First-principles data

formula  system  theory  remark  result
amorphous Al2O3 surface bearing 7.2 OH groups per nm²  reaction [CH3S]* + MoO2Cl2 → Cl* + [CH3S]MoO2Cl at a full inhibitor layer of methanethiol (bound by MeSH + OH* → CH3S* + H2O; 4.5 per nm²), supercell area 1.11 nm², p_gas = 10 Pa  transition-state theory on HSE06-D3(BJ)//r2SCAN+rVV10  not checked against measurements; one patch of a glass that a learned potential made; the slab has a lower form; with estimated vibrations  log10 of the desorption rate constant of the gaseous product in s⁻¹ at 400 °C 12.8
the reaction Rh(acac)(CO)2* → Rh(CH3C(O)CHC(CH2)O)(CO)2* + H* on Rh(111)  acac: acetylacetonate  rev-vdW-DF2  this method missed its lab check  activation energy from the adsorbed reactant 0.35 eV; apparent activation energy relative to the gas-phase reactant -2.92 eV
wurtzite-type CoO(0001) surface with a bridging OH coverage of 5.7 nm⁻² (model of the native oxide of Co)  reaction MoOF4 → MoOF3* + F*, 1.40 nm² surface unit cell  rev-vdW-DF2//r2SCAN+rVV10  not checked against measurements; other bonds change too; this method nearly closes the oxide's gap  reaction energy before product desorption, relative to the separated reactants -2.40 eV
zinc-blende GeSi  manganese on the germanium site, ordered structure, neutral charge state, 3 unpaired electrons, defect concentration 1×10²⁰ cm⁻³  PBEsol (partly with r2SCAN force constants) + T-matrix and Boltzmann transport  the same calculation in r2SCAN missed its lab check; leaves out scattering by the defect's spin or reorientation; rough, as its electronic state depends on the k-points; the real, disordered material conducts heat much less well  lattice thermal conductivity at room temperature with a boundary scattering length of 20 nm 6.73 W/m·K; lattice thermal conductivity at room temperature with a boundary scattering length of 100 nm 12.3 W/m·K; lattice thermal conductivity at room temperature with a boundary scattering length of 1000 nm 17.3 W/m·K
the aqueous equilibrium [Au(NH3)3(H2O)]³⁺ + NH3 ⇌ [Au(NH3)4]³⁺ + H2O  -  PBE0-D3(BJ)/SMD//B3LYP-D4 with 12 explicit outer waters  the same calculation in ωB97M-V/SMD missed its lab check; the method's mean absolute error on like measurements is 2.2 log units  log₁₀ K_bind (25 °C) 8.6
clean Mo(110) surface  octylphosphonic acid adsorbed, 1.54 nm² surface unit cell  r2SCAN+rVV10  crowded by its periodic images  molecular adsorption energy (negative if bound) -2.49 eV
amorphous InGaZnO4 of low density (5.24 g/cm³)  O atom (bonded to 2 In and 1 Ga; 3.81 Å from the defect) at an O vacancy holding one H (charge +1; as H on metal; the missing O was bonded to 1 In, 1 Ga and 1 Zn; nearest metals Ga at 1.5 Å, Zn at 2.4 Å, In at 3.3 Å, Zn at 3.4 Å and Zn at 3.4 Å)  LAK on r2SCAN geometries  such values missed their lab check; a learned potential made the glass  nuclear quadrupole coupling constant C_Q of ¹⁷O 5.08 MHz
dried amorphous SiO2 surface with strained, exposed Si and a free OH density of 1.4 nm⁻²  N atom (bonded to H and 2 C, and to Si of the surface) of intact adsorbed HNMe2, adsorbate coverage of 0.69 per nm²  r2SCAN on r2SCAN+rVV10 geometries  one small patch, and a learned potential made the glass; the surface is metastable, as it has a lower form  Q_Bader of N (ground state) -1.33 e; Bader atomic charge q(N) in the core-hole final state, hole charge counted -1.26 e; screening electrons gained by the adsorbate with the core hole (Bader count, which overstates charge transfer) 0.15